DFT results

[LDA] trigonal ordered Sn0.25Si0.75 [P3m1, no. 156]: cell volume per atom = 22.9 Å³/atom